{"formula": "β-Si3N4(0001) with 6.0 NH2 and 6.0 NH per nm²", "case": "band of the skeletal bend at C bonded to three C and Hf (mixed with the skeletal bend at CH bonded to two C and Hf; the higher in wavenumber of 2 such; 3 modes per cell) at the reacting site after the step N-H* + Hf(MeCp)2Me(OMe) → N-Hf(MeCp)2(OMe)* + CH4, 1.5 nm² cell", "xc": "rev-vdW-DF2", "remark": "such values missed their lab check in r2SCAN+rVV10; the product may have lower forms", "intensity-weighted band center in the harmonic approximation [cm^-1]": 616}
{"formula": "OH-terminated α-cristobalite SiO2(101) with 4.9 single Si-OH groups per nm²", "case": "band of the O-H stretch of weakly hydrogen-bonded OH bonded to Si (the higher in wavenumber of 2 such; 2 modes per cell) at the reacting site before the step O-H* + SiMe2(NMe2)2 → O-SiMe(NMe2)2* + CH4, 1.6 nm² surface cell", "xc": "rev-vdW-DF2", "remark": "such values missed their lab check in r2SCAN+rVV10", "intensity-weighted band center in the harmonic approximation [cm^-1]": 3622}
{"formula": "H-covered Si(001)-2×1", "case": "band of the Si-H stretch of SiH bonded to two Si and Sn (one mode per cell) at the reacting site after the step H* + H* → H2(g) (at neighbouring atoms of two dimers in one row (Si-H and Sn-H)), 2.4 nm² cell", "xc": "rev-vdW-DF2", "remark": "the product may have lower forms", "harmonic vibrational frequency [cm^-1]": 2054}
{"formula": "wurtzite GaN", "sg": "P63mc", "case": "Fe on the Ga site neighboring the N self-interstitial, charge 0, Cs symmetry, local vibrational mode: the 3rd highest of 4, in a phonon gap", "xc": "RPBE at r²SCAN's lattice", "remark": "its lab check passed, but had no case like this", "harmonic frequency [cm^-1]": 473}
{"formula": "Ru(0001), with a quarter layer of O in hcp hollows (2×2)", "case": "gain peak (mostly the C-H stretch of CH bonded to two C and Ru; the higher in wavenumber of 2 such) in the infrared difference spectrum (after less before, reacting groups only, field normal to the surface, 20 cm-1 line width) of the step RuCp2 → Ru(C5H5)* + C5H5*, 1.0 nm² surface cell", "xc": "r²SCAN+rVV10", "remark": "such values missed their lab check in r2SCAN+rVV10; the product may have lower forms", "harmonic vibrational frequency [cm^-1]": 3245}
{"formula": "pristine Mo(110)", "case": "band of the wag of CH2 bonded to C and three Mo (one mode per cell) at the reacting site after the step ZnEt2 → ZnEt* + Et*, 1.1 nm² surface cell", "xc": "r²SCAN+rVV10", "remark": "such values missed their lab check in r2SCAN+rVV10; the product may have lower forms", "harmonic vibrational frequency [cm^-1]": 1194, "harmonic freq. (deuterated, H → D) [cm^-1]": 941}
{"formula": "amorphous InGaZnO4 with a surface OH density of 6.9 nm⁻²", "case": "band of the bend of OH bonded to Ga (the lower in wavenumber of 2 such; one mode per cell) at the reacting site before the step O-H* + TiCl4 → O-TiCl3* + HCl, 1.2 nm² surface cell", "xc": "rev-vdW-DF2", "remark": "such values missed their lab check in r2SCAN+rVV10; one small patch, and a learned potential made the glass", "harmonic vibrational frequency [cm^-1]": 825}
{"formula": "ferroelectric orthorhombic HfO2", "case": "N on the O site neighboring an interstitial H atom, charge +2, at a 3-fold site of O, C1 symmetry, local vibrational mode: the highest of 4, mainly a stretch of N-H", "xc": "RPBE at r²SCAN's lattice", "harmonic frequency [cm^-1]": 3357}